Calculated properties

PW6B95-D3(BJ)//ωB97X-D3(BJ) gives the gas-phase ligand exchange MoH2Cp2 + BCl3 → MoHCp2Cl + BHCl2 (remark: not checked against measurements) an activation enthalpy at 298 K (from separated reactants, singlet path) of 28.2 kJ/mol.

r2SCAN+rVV10//rev-vdW-DF2 gives Al(C$_2$H$_5$)F$_2$* → Al(C$_2$H$_5$)F* + F* on Al/Ni-terminated NiAl(110) (remark: the same calculation in rev-vdW-DF2 missed its lab check) an activation barrier from the adsorbed reactant of 0.83 eV and an energy of the transition state relative to the gas-phase reactant of -1.30 eV.

r2SCAN ΔSCF on r2SCAN+rVV10 geometries gives an N atom (bonded to 2 N, and to Mo of the surface) of intact adsorbed benzotriazole on clean Mo(110) surface (coverage 0.89 per nm²) (remark: not checked against measurements) a core-level N 1s binding-energy shift (relative to N bonded to 2 N in gaseous benzotriazole, after adding the adsorbate-free surface's work function) of -2.42 eV, an initial-state part of the N 1s shift (relative to N bonded to 2 N in gaseous benzotriazole, after adding the adsorbate-free surface's work function) of 0.74 eV and a final-state (screening) part of the N 1s shift (relative to N bonded to 2 N in gaseous benzotriazole, after adding the adsorbate-free surface's work function) of -3.16 eV.

optB88-vdW//rev-vdW-DF2 predicts that CH$_3$O adlayer on the Si-terminated WSi$_2$(112) surface (tetragonal phase) (1.24 nm² cell) (remark: not checked against measurements; the surface itself rearranges; at best metastable in rev-vdW-DF2; may be far too high, as forms that rebuild the surface were set aside) has a mean formation energy per adsorbate (12.9 per nm², against CH4(g), H2O(g) and H2(g)) of 0.71 eV.